Calculations on AcRhH6 [R-3m] (-3% biaxial strain in the (0001) plane) with DFT (r2SCAN) yield a strain energy E_s of 8.632 meV atom⁻¹ and an average in-plane stress (σ_xx + σ_yy)/2 (tensile > 0) of -4.696 GPa.

With DFT (r2SCAN), we obtain for Al6P5As [C222] a lowest q = 0 optical phonon frequency ν_opt (minus sign if imaginary) of 121.8 cm⁻¹, an isotropic average of the lattice thermal conductivity tensor at 300 K of 50.96 W m-1 K-1 and an isotopically pure lattice thermal conductivity κ_pure at 300 K, averaged over x, y and z of 50.96 W m-1 K-1.

Calculations on MgSiO3 [R32] with DFT (r2SCAN) yield a hole effective mass m_h* harmonically averaged over directions of 2.805 m0, an isotropic shear modulus μ (Hill approximation) of 140.2 GPa, an E_VRH of 349.4 GPa, an elastic stiffness constant C11 of 406.8 GPa and an elastic stiffness constant C12 of 156.9 GPa. Measurements on MgSiO3 (Ca-poor pyroxene) find a shear modulus of 76 GPa. Measurements on MgSiO3 (phase not stated) find a Young's modulus of 90 GPa (ceramic).

Calculations on Cu2LiSi [Fm-3m] with hybrid DFT (HSE06) yield a lowest q = 0 optical phonon frequency ν_opt (minus sign if imaginary) of 132.0 cm⁻¹.

Calculations on CaAl2Si2-type As2BaCd2 (at 0.5 GPa) with DFT (PBEsol) yield a mean atomic volume of 26.5 A^3/atom.

Calculations on NbW3 [Immm] (at 8 GPa) with BLYP yield a mean atomic volume of 16.7 A^3/atom.

With HSE06+D3(BJ), we obtain for Hf2S4Se2Ti [P3m1] (lattice fixed to that of Hf2SnS4Se2) a computed lowest direct bandgap of 1.064 eV.

Calculations on ordered Rb0.5Li0.5Cl [P4/nmm] with r²SCAN+D3(BJ) (remark: doubtful) yield a hole effective mass m_h* harmonically averaged over directions of 1.058 m0.

With DFT (PBEsol), we obtain for NO2SrV [Ima2] a hole effective mass m_h* harmonically averaged over directions of 1.252 m0.

With hybrid DFT (HSE06), we obtain for AlZn3 [Cmmm] (remark: doubtful: it relaxed to a cell whose proportions differ from the given one's by over 8%) a mean atomic volume of 15.7 A^3/atom.

Calculations on AgCdGaSe3 [Cm] (lattice fixed to that of AgCdInSe3) with PET-OMat-S (machine-learned potential) yield a lowest q = 0 optical phonon frequency ν_opt (minus sign if imaginary) of 38.84 cm⁻¹.

With hybrid DFT (HSE06), we obtain for BeGaAlSe4 [I-4] (+1.6% biaxial strain in the (001) plane) a computed band gap of 2.64 eV.

Calculations on Cs3CuF6 [P-1] with DFT (r2SCAN) yield a magnetization M of 0.20 Bohr magnetons per atom.

With HSE06+BSE, we obtain for CaMgS2 [R-3m] a lowest direct exciton binding energy of 0.412 eV and a refractive index at λ = 589 nm from the Bethe–Salpeter equation of 2.406.

With DFT (LDA), we obtain for Tl6AsPO8 [P3] (remark: doubtful: it includes the strain energy of another functional's geometry) a ΔH_f of -1.38 eV per atom.

Calculations on Cd6TeS5 [Cm] with r²SCAN+D3(BJ) yield a mean radius of the first coordination shell around the cadmium site of 2.600 angstrom.

With DFT (PBEsol), we obtain for ZrSi2-type HfSi2 (at 16 GPa) (remark: without LO-TO splitting) a maximum zone-center phonon frequency (no LO-TO splitting) of 494 cm⁻¹.

With DFT (r2SCAN), we obtain for ordered NiGa0.25Al0.75 [P4/mmm] a density of 6.793 g/cc, a mean nearest-neighbour distance of 2.481 angstrom, a cell length a of 2.873 angstrom, a unit-cell edge length c of 11.41 angstrom and a mean distance d_avg of the 8 nearest atoms from the Ga site of 2.486 angstrom.

Calculations on Co2In2Ni [R3m] (lattice fixed to that of Co2NiAl2) with DFT (PBEsol) (remark: without LO-TO splitting) yield a maximum zone-center phonon frequency (no LO-TO splitting) of 335 cm⁻¹.

With DFT (PBEsol), we obtain for Pb3CdSe4 [C2/m] (-2.25% biaxial strain in the (010) plane) a strain energy E_s of 8.033 meV atom⁻¹ and an average in-plane stress (σ_xx + σ_yy)/2 (tensile > 0) of -2.192 GPa.

With PET-OMat-S (machine-learned potential), we obtain for ordered InP0.25As0.25Sb0.5 [Pmm2] (at 3 GPa) a lowest q = 0 optical phonon frequency ν_opt (minus sign if imaginary) of 29.31 cm⁻¹.

With hybrid DFT (HSE06), we obtain for GeMgSe3 [R-3] a computed lowest direct bandgap of 0.790 eV.

With r²SCAN+D3(BJ), we obtain for Li2N9Na [C2/m] a hole effective mass m_h* harmonically averaged over directions of 2.019 m0, a maximum zone-centre phonon frequency ω_max of the modelled cell of 2214 cm⁻¹ and a ΔE_mix vs. C2/m LiN3 and C2/m NaN3 of 8.817 meV atom⁻¹.

With MACE-MPA-0 (machine-learned potential), we obtain for CaZrTi2O7 [C2] (remark: without LO-TO splitting) a maximum zone-center phonon frequency (no LO-TO splitting) of 790 cm⁻¹.